{"formula": "a shorted capacitor of polar (Pca21) Hf0.5Zr0.5O2 (111) between Pt(111) electrodes", "case": "6 cation planes thick, ordered alloy, fcc Pt strained to fit the film, abrupt single-domain model, polarization counted from cubic fluorite, with 1 O removed for each outermost cation at its top interface, polarized toward the top interface", "xc": "RPBE on r²SCAN+rVV10 geometries", "remark": "not checked against measurements; an electrode reconstructed; the film became polar in the plane at an interface; an electrode reconstructed in the reference capacitor; includes any change in the interface's reconstruction", "uncorrected oxygen removal energy at the stoichiometric interface with respect to O2 at 0 K [eV per O removed]": 2.91}